Calculated properties

Within r2SCAN, a Ga atom (bonded to 4 O; 3.01 Å from the defect) at interstitial H (charge +1; as a hydroxyl; nearest metals Zn at 2.5 Å, Zn at 2.5 Å, In at 2.7 Å, Ga at 3.0 Å and Ga at 3.0 Å) in amorphous InGaZnO4 (cooled at 270 K/ps) (remark: such values missed their lab check; a learned potential made the glass) is found to have a ⁷¹Ga quadrupole coupling C_Q (eQV_zz/h) of -6.9 MHz and a quadrupole asymmetry parameter η of 0.59.
Tricarbonyl(trimethylenemethane)ruthenium adsorbed on a full inhibitor layer of butanethiol (bound by BuSH → C4H9S* + ½ H2; 5.7 per nm²), less one molecule per cell, on bare Ru(0001) (1.57 nm² cell) was studied in optB88-vdW//r2SCAN+rVV10 (remark: not checked against measurements; the adsorbed precursor has a lower state, perhaps behind a barrier), where its E_ads of the molecule (negative = bound) equals -0.69 eV.
H2O adsorbed on a full inhibitor layer of pivalic acid (bound by tBuCOOH + OH* → C5H9O2* + H2O; 2.8 per nm²) on a-SiO2 with an OH site density of 4.1 sites/nm² (supercell area of 1.45 nm²) was studied in HSE06-D3(BJ)//r2SCAN+rVV10 (remark: r2SCAN+rVV10 missed its lab check on layers' densities and losses; one patch of a glass that a learned potential made; the slab has a lower form), where its E_ads of the molecule (negative = bound) equals -0.46 eV.
H2* dissociation to 2 H* on CO/Mo(110) at a coverage of 12.5 CO/nm² (A = 1.12 nm²) was studied in RPBE//rev-vdW-DF2 (remark: not checked against measurements), where its reaction energy for separately adsorbed reactants and products equals 0.04 eV.
The reaction Cl* + SiHCl3 → H* + SiCl4 on dimerized Si(100)-(2×1) surface saturated with one Cl atom per dimer atom (lateral cell area 1.18 nm², under 10 Pa of gas) was studied in transition-state theory on ωB97M-V//r2SCAN+rVV10 (remark: r2SCAN+rVV10 missed its lab check on sticking probabilities), where its Arrhenius activation energy of the reaction from the adsorbed state at 250 °C equals 2.03 eV, its log10 of the surface reaction rate constant relative to the adsorbed state, k in s⁻¹, T = 250 °C equals -8.1, its log10 kr (reverse reaction, kr in s⁻¹) at 250 °C equals -8.4 and its log10 of the reactive sticking probability at 250 °C equals -22.1.
A fluorine–gallium defect pair (F(O)–Ga(Al)) in sapphire (Al2O3) (charge -1, atom: Al with 5 O at 1.81 to 1.99 Å and 1 F at 1.90 Å, 1.9 Å from the defect) was studied in r2SCAN ΔSCF (remark: such values missed their lab check, which had only other elements), where its Al 2p core-electron binding energy shift (ΔCEBE) relative to the pristine lattice equals 0.10 eV, its initial-state contribution to the Al 2p core-level shift relative to the perfect crystal equals 0.11 eV and its core-hole screening component of the aluminum 2p XPS chemical shift vs. the defect-free crystal equals -0.01 eV.
Within HSE06-D3(BJ)//r2SCAN+rVV10, the reaction [I]* + Hf(NMe2)4 → NMe2* + [I]Hf(NMe2)3 (Hf(NMe2)4 = tetrakis(dimethylamido)hafnium) at a full inhibitor layer of iodoethane (bound by EtI → C2H5* + I*; 1.7 per nm²), less one molecule per cell, on a-HfO2 with an OH site density of 6.7 sites/nm² (supercell area of 1.19 nm²) (remark: not checked against measurements; from a constrained structure, not a true saddle; one patch of a glass that a learned potential made; the constraint may raise the top) is found to have a transition-state energy referenced to the reactants at infinite separation of -0.33 eV and an activation energy Ea referenced to the adsorbed state of 1.40 eV.
Within binary-encounter-Bethe (BEB) theory on Hartree-Fock orbitals with an ωB97M-V threshold, gaseous Sn(SMe)4 (name: tetrakis(methanethiolato)tin) (remark: not checked against measurements) is found to have a Maxwellian EII rate coefficient at kT_e = 2 eV of 1.6e-15 m³/s, a Maxwellian EII rate coefficient at kT_e = 3 eV of 1e-14 m³/s, a Maxwellian EII rate coefficient at kT_e = 5 eV of 5.5e-14 m³/s and a Maxwellian EII rate coefficient at kT_e = 10 eV of 2.5e-13 m³/s.
Within HSE06 on r2SCAN geometries, an O atom (bonded to 1 In, 1 Ga and 1 Zn; 3.16 Å from the defect) at interstitial H (charge -1; as a hydroxyl; nearest metals In at 2.6 Å, In at 2.6 Å, In at 2.8 Å, Zn at 3.1 Å and In at 3.2 Å) in In-Ga-Zn oxide (amorphous, 2:2:1 metal atomic ratio) (remark: such values missed their lab check; a learned potential made the glass; metals trap two of the electrons, and in HSE06 such forms are almost never as stable as charge +1; includes a lasting rearrangement of the glass) is found to have a ¹⁷O QCC (C_Q) of 4.59 MHz.